Within PBEsol on r2SCAN geometries, Nb hopping between interstitial positions in orthorhombic TiSi$_{2}$ (titanium disilicide) (space group Fddd) (c > b > a) (remark: not checked against measurements) is found to have an energy of the true interstitial relative to the lowest-energy configuration, in which it occupies a host site of 0.47 eV.
Sn hopping between interstitial positions in hexagonal TiB$_{2}$ (titanium diboride) (space group P6/mmm) was studied in DFT (r2SCAN) (remark: not checked against measurements), where its energy of the true interstitial relative to the lowest-energy configuration, in which it occupies a host site equals 2.71 eV.